Compound, Symmetry, System, lab value, Functional, Remark, Result
yttrium aluminum indium oxide Y2AlInO6, Cm, -, -, DFT (r2SCAN), -, ΔHf -3.21 eV atom⁻¹
indium gallium magnesium oxide InGaMgO4, R3m, -, -, DFT-PBEsol, without LO-TO splitting, highest optical phonon frequency at Γ 646 1/cm
cobalt nickel silicide Co3NiSi8, Pm-3m, +3% biaxial strain in the (110) plane, -, DFT (r2SCAN), -, λe-ph 0.357; average distance an electron travels between collisions at 300 K 12.21 nm
2H-ZnSe, -, "+1% uniaxial strain along [11-20], other dimensions held", "unstrained ZnSe (wurtzite, P63mc): band gap = 2.8 eV", rMS-RPBEl, -, calculated band gap 1.54 eV